Computed values

With r²SCAN on HSE06 geometries, we obtain for B on Si's site next to Mg on Si's site in 4H-SiC (P63mc) (4H polytype, charge -1, spin 1, on the quasi-cubic site of Si and the quasi-cubic site of Si, about C1 symmetry, nucleus: C with 1 B at 1.78 Å and 3 Si at 1.88 to 1.90 Å, 2.63 Å from the atom with the most spin) (remark: the ground state is unsure) an integrated spin magnetization in the atom's Voronoi volume of 0.103 electrons.
Calculations on La on Hf's site next to Sc on Hf's site in monoclinic HfO2 (P21/c) (charge -1, spin 1/2, about C1 symmetry, nucleus: Hf with 7 O at 2.05 to 2.22 Å, 3.05 Å from the atom with the most spin) with DD-PBE0 on HSE06 geometries (remark: this charge is never the stable one) yield an integrated spin magnetization in the atom's Voronoi volume of -0.005 electrons.
With DFT-HSE06, we obtain for interstitial Cl in diamond cubic Si (Fd-3m) (charge 0, spin 1/2, about C2 symmetry, nucleus: Si with 1 Cl at 2.17 Å and 3 Si at 2.31 to 2.37 Å, with the most spin, mean of 2 alike) (remark: the cell is far too small for this state; sensitive to the k-mesh) an integrated spin magnetization in the atom's Voronoi volume of 0.069 electrons, a l = 0 projected spin population in the atom's PAW sphere of 0.008 electrons, an atomic p spin population ρp (PAW sphere) of 0.017 electrons and an integrated d spin density inside the atomic PAW sphere of 0.001 electrons.
With DFT-HSE06, we obtain for Al incorporated on the Zr sublattice next to Ti incorporated on the Hf sublattice in HfZrO4 (HZO) (Pc, no. 7) (polar orthorhombic phase, Hf and Zr in alternate (001) planes, charge 0, spin 1/2, about C1 symmetry, nucleus: Hf with 7 O at 2.00 to 2.31 Å, 2.31 Å from the atom with the most spin) (remark: a lower, rearranged state exists) an integrated spin magnetization in the atom's Voronoi volume of -0.008 electrons and an integrated d spin density inside the atomic PAW sphere of -0.007 electrons.
Calculations on Cl incorporated on the O sublattice next to Ga incorporated on the Zr sublattice in monoclinic zirconia (charge -1, spin 1/2, on the O site with 3 Zr at a mean 2.09 Å, about C1 symmetry, nucleus: Ga with 5 O at 1.90 to 2.11 Å and 1 Cl at 2.34 Å, part of the defect, 4.63 Å from the atom with the most spin) with DFT-HSE06 (remark: this charge is never the stable one) yield an integrated spin magnetization in the atom's Voronoi volume of 0.000 electrons.
Calculations on Si incorporated on the Ga sublattice next to an interstitial H atom in GaP (gallium phosphide) (charge +1, spin 1/2, about C3v symmetry, nucleus: P with 4 Ga at 2.34 to 2.36 Å, 3.56 Å from the atom with the most spin, mean of 3 alike) with DFT-HSE06 (remark: this charge is never the stable one) yield an integrated spin magnetization in the atom's Voronoi volume of 0.015 electrons, a l = 0 projected spin population in the atom's PAW sphere of 0.002 electrons, an atomic p spin population ρp (PAW sphere) of 0.005 electrons and an integrated d spin density inside the atomic PAW sphere of 0.001 electrons.
Calculations on N on O's site next to N on O's site in cubic Y2O3 (Ia-3) (charge +1, spin 1/2, about C2 symmetry, nucleus: Y with 4 O at 2.25 Å and 2 N at 2.27 Å, 2.27 Å from the atom with the most spin) with r²SCAN on HSE06 geometries yield an integrated spin magnetization in the atom's Voronoi volume of -0.004 electrons.